When BiTaO4 (P-1) is calculated with DD-RSH-CAM with spin-orbit coupling, the calculated bandgap difference (lowest direct − fundamental, DD-RSH-CAM) is 0.02 eV.

We ran DFT-r2SCAN on barium molybdenum nitride (Ba₃MoN₄) (Pbca) and found that its bulk modulus B0 is 50 GPa.